With GGA-PBEsol, we obtain for the hexagonal Zr$_{4}$HgN$_{3}$ (0001) surface (space group P6$_{3}$/mmc) an E$_{surf}$ of 1.68 J/m2.
Calculations on the orthorhombic GaNi$_{2}$La$_{2}$ (211) surface (space group Immm) (ISPIN = 1) with r²SCAN yield an E$_{surf}$ of 0.95 J/m2.
Calculations on the orthorhombic Mn$_{6}$SiB$_{2}$ (011) surface (space group Immm) with r²SCAN yield an E$_{surf}$ of 2.23 J/m2.
Calculations on the tetragonal AlCo$_{2}$Ta$_{2}$Sb (100) surface (space group I-42d) (ISPIN = 1) with r²SCAN+rVV10 yield an E$_{surf}$ of 2.88 J/m2.
With r²SCAN, we obtain for the triclinic Al$_{3}$LiK$_{6}$Ge$_{2}$O$_{12}$ (001) surface (space group P1) (remark: may be polar) an E$_{surf}$ of 0.96 J/m2.
Calculations on the monoclinic Ga$_{2}$Zr$_{6}$C (011) surface (space group P2$_{1}$/c) with r²SCAN yield an E$_{surf}$ of 1.59 J/m2.
Calculations on the hexagonal Pd$_{2}$RuLa$_{3}$Li$_{3}$ (11-21) surface (space group P-62m) with r²SCAN+rVV10 yield an E$_{surf}$ of 0.95 J/m2.
With r²SCAN, we obtain for the hexagonal Ca$_{23}$PtSb$_{8}$B$_{8}$O$_{24}$ (10-12) surface (space group P-6m2) (remark: may be polar) an E$_{surf}$ of 0.90 J/m2.